{"compound": "Ca2Sc3InO8", "space_group": "Cm", "method": "DFT (PBEsol)", "alloy formation enthalpy from the Cmcm parent compounds CaSc2O4 and CaIn2O4 [meV/atom]": 10.14}